Calculated properties

Formula, Space group, Functional, Result
RuGaFeO₆, "P3̄1c, no. 163", r2SCAN+U, net magnetization 0.33 Bohr magnetons per atom
CsGaBr₄ (cesium tetrabromogallate), "Pnma, no. 62", r2SCAN+rVV10, Cs-site Vzz -3.24 ×10²¹ V/m²; EFG asymmetry parameter η at the Cs site 0.32; magnitude of the Cs quadrupole coupling constant 0.269 MHz; highest pure quadrupole resonance frequency of cesium 0.057 MHz; Ga-site Vzz -0.95 ×10²¹ V/m²; EFG asymmetry parameter η at the Ga site 0.72
InAg₂Sr₅, "I4/mcm, no. 140", r²SCAN, Ag–Ag nearest-neighbor distance 2.86 angstrom; NN Sr–Ag separation 3.40 angstrom; NN Sr–In separation 3.61 angstrom
CaScCu2Ga2, P-3m1, r²SCAN, 4p-projected electron count per Ga site in the occupied bands 2.9; mean energy of the filled gallium 4p states measured from the Fermi level -2.06 eV
In₂BaTe₄, "I422, no. 97", HSE, calculated lowest direct bandgap 1.92 eV; calculated band gap with SOC 1.29 eV; calculated min. direct gap (incl. SOC) 1.87 eV
Rh₅Ni, "Pmmm, no. 47", r²SCAN, density of states at the Fermi level 1.24 per eV per atom
Sr2NiPd3As4, P-4m2, r²SCAN, "ħω_p (intraband, unscreened) 3.97 eV; smallest principal Drude plasma energy ħω_p 1.64 eV; energy of the lowest-lying plasmon 14.82 eV; −ε1/ε2 at 633 nm 0.67; solar-weighted absorptance of an optically thick sample 41 %; light transmittance τv of a 10 nm layer 49 %"
Co₄ScGe₆, "I4̄2m, no. 121", r²SCAN, shear modulus 66.0 GPa; elastic modulus (E) 172 GPa; Poisson's ratio 0.31; density 7.40 g cm⁻³; bulk modulus −V(∂P/∂V) 148 GPa; universal anisotropic index 1.6